According to LAK on r²SCAN geometries, a Zn atom (bonded to 4 O; 2.53 Å from the defect) at interstitial H (charge -1; as a hydroxyl; nearest metals Zn at 2.4 Å, Zn at 2.5 Å, Zn at 2.6 Å, Zn at 2.8 Å and Ga at 2.8 Å) in amorphous gallium-zinc oxide (2:1 Ga:Zn) (remark: such values missed their lab check; a learned potential made the glass; metals trap two of the electrons, and in HSE06 such forms are almost never as stable as charge +1; includes a lasting rearrangement of the glass) has a C_Q(⁶⁷Zn) of 29.4 MHz.

At the LAK on r²SCAN geometries level, a Zn atom (bonded to 4 O; 3.54 Å from the defect) at an O vacancy (charge 0; the missing O was bonded to 2 Ga and 1 Zn; nearest metals Ga at 1.3 Å, Ga at 1.3 Å, Zn at 3.0 Å, Zn at 3.0 Å and Zn at 3.5 Å) in non-crystalline In–Ga–Zn oxide with [In]:[Ga]:[Zn] = 1:3:6 (remark: such values missed their lab check; a learned potential made the glass; includes a lasting rearrangement of the glass) shows a C_Q(⁶⁷Zn) of 36.4 MHz.

At the LAK on r²SCAN geometries level, a Zn atom (bonded to 4 O at 1.90 to 2.05 Å) in amorphous InGaZnO4 of low density (5.24 g/cm³) (defect-free, quenched sample 1) (remark: such values missed their lab check; a learned potential made the glass) shows a C_Q(⁶⁷Zn) of 25.8 MHz.

According to LAK on r²SCAN geometries, a Zn atom (bonded to 4 O at 1.91 to 2.08 Å) in amorphous gallium-zinc oxide (1:2 Ga:Zn) (defect-free, quenched sample 1) (remark: such values missed their lab check; a learned potential made the glass) has a C_Q(⁶⁷Zn) of 16.3 MHz.

According to HSE06 on r²SCAN geometries, a Zn atom (bonded to 4 O; to 5 O without the defect; 2.32 Å from the defect) at an O vacancy (charge +2; the missing O was bonded to 2 In, 1 Ga and 1 Zn; nearest metals In at 2.0 Å, Zn at 2.3 Å, Ga at 2.3 Å, In at 2.7 Å and In at 3.4 Å) in amorphous In-Ga-Zn oxide (In:Ga:Zn = 4:2:3) (remark: such values missed their lab check; a learned potential made the glass; the structure isn't a minimum in HSE06) has a C_Q(⁶⁷Zn) of 32.0 MHz.

At the HSE06 on r²SCAN geometries level, a Zn atom (bonded to 4 O at 1.93 to 2.04 Å) (the higher in coupling of 2 such) in amorphous In-Ga-Zn oxide (In:Ga:Zn = 1:1:2) (defect-free, quenched sample 4) (remark: such values missed their lab check; a learned potential made the glass) shows a C_Q(⁶⁷Zn) of 14.5 MHz.

At the r²SCAN level, a Zn atom (with a share of the trapped electrons; neighbours O at 1.97, 1.97 and 2.07 Å; nearest metal Zn at 2.52 Å; 2.16 Å from the defect) at interstitial H (charge -1; as a hydroxyl; nearest metals Zn at 2.2 Å, Zn at 2.4 Å, Zn at 2.4 Å, Zn at 2.4 Å and Zn at 2.4 Å) in amorphous In-Zn oxide (In:Zn = 1:3) (remark: such values missed their lab check; a learned potential made the glass; it may ionize in a larger cell; metals trap two of the electrons, and in HSE06 such forms are almost never as stable as charge +1) shows a C_Q(⁶⁷Zn) of 27.5 MHz and an asymmetry parameter η of the electric field gradient tensor of 0.16.

According to r²SCAN, a Zn atom (bonded to 4 O; 2.49 Å from the defect) at interstitial H (charge -1; as a hydroxyl; nearest metals Zn at 2.5 Å, Ga at 2.6 Å, Zn at 2.6 Å, Zn at 2.6 Å and Zn at 2.6 Å) in amorphous Ga-Zn oxide (Ga:Zn = 1:1) (remark: such values missed their lab check; a learned potential made the glass; it may ionize in a larger cell; metals trap two of the electrons, and in HSE06 such forms are almost never as stable as charge +1; includes a lasting rearrangement of the glass) has a C_Q(⁶⁷Zn) of -15.7 MHz and an asymmetry parameter η of the electric field gradient tensor of 0.49.

At the r²SCAN level, a Zn atom (bonded to 5 O at 1.92 to 2.21 Å) in amorphous In-Ga-Zn oxide (In:Ga:Zn = 3:1:1) (defect-free, quenched sample 4) (remark: such values missed their lab check; a learned potential made the glass) shows a C_Q(⁶⁷Zn) of -25.7 MHz and an asymmetry parameter η of the electric field gradient tensor of 0.52.

According to HSE06 on r²SCAN geometries, a Zn atom (bonded to 4 O at 1.96 to 2.03 Å) (the lower in coupling of 2 such) in amorphous Ga-Zn oxide (Ga:Zn = 1:5) (defect-free, quenched sample 1) (remark: such values missed their lab check; a learned potential made the glass) has a C_Q(⁶⁷Zn) of -18.3 MHz.

At the r²SCAN with semicore states level, a Zn atom (bonded to 4 O at 1.93 to 1.99 Å) in non-crystalline In–Ga–Zn oxide with [In]:[Ga]:[Zn] = 1:1:4 (defect-free, quenched sample 2) (remark: such values missed their lab check; a learned potential made the glass) shows a C_Q(⁶⁷Zn) of 10.7 MHz.

According to HSE06 on r²SCAN geometries, a Zn atom (bonded to 4 O at 2.01 to 2.04 Å) in amorphous indium-zinc oxide (1:5 In:Zn) (defect-free, quenched sample 1) (remark: such values missed their lab check; a learned potential made the glass) has a C_Q(⁶⁷Zn) of -15.1 MHz.